Calculated properties

We ran r2SCAN on the Al_Hf-Cu_i associate in monoclinic hafnia (charge state -2) (remark: such values missed their lab check, which had only other elements) and found that its initial-state chemical shift of the hafnium 4f binding energy for one atom 3.0 Å from the centre of the defect, referenced to the perfect lattice is -0.75 eV, its initial-state chemical shift of the hafnium 4f binding energy for one atom 3.3 Å from the centre of the defect, referenced to the perfect lattice is -0.32 eV, its initial-state chemical shift of the hafnium 4f binding energy for one atom 3.7 Å from the centre of the defect, referenced to the perfect lattice is -0.86 eV, its initial-state chemical shift of the hafnium 4f binding energy for one atom 4.0 Å from the centre of the defect, referenced to the perfect lattice is -0.55 eV, its initial-state chemical shift of the hafnium 4f binding energy for one atom 5.7 Å from the centre of the defect, referenced to the perfect lattice is -0.57 eV and its initial-state chemical shift of the hafnium 4f binding energy for one atom 5.9 Å from the centre of the defect, referenced to the perfect lattice is -0.54 eV.